Simulation summary

1. monoclinic ordered Hf₀.₅Zr₀.₅O₂ in Pc, pair made of W incorporated on the Hf sublattice and an O self-interstitial, polar orthorhombic phase, Hf and Zr in alternate (001) planes, charge 0, on the O site with 2 Hf at 2.04 to 2.13 Å and 1 Zr at 2.17 Å, atom: O with 1 W at 1.84 Å, 1 O at 2.29 Å and 2 Zr at 2.39 to 2.40 Å, part of the defect: r²SCAN ΔSCF (remark: such values missed their lab check) core-level O 1s binding-energy shift (relative to the mean over O's sites in the perfect crystal) -0.09 eV, initial-state part of the O 1s shift (relative to the mean over O's sites in the perfect crystal) 0.35 eV, final-state (screening) part of the O 1s shift (relative to the mean over O's sites in the perfect crystal) -0.44 eV
2. Si₂H₆ adsorbed on the hydroxylated bixbyite Y₂O₃ (111) surface (3.1 bridging OH nm⁻²), adsorbed as the whole molecule, 0.52 per square nanometre: r²SCAN+rVV10 deformation energy of the surface 0.81 eV, deformation energy of the adsorbate 2.39 eV, interaction energy of the deformed adsorbate and surface -4.39 eV, nonlocal dispersion term of the adsorption energy -0.36 eV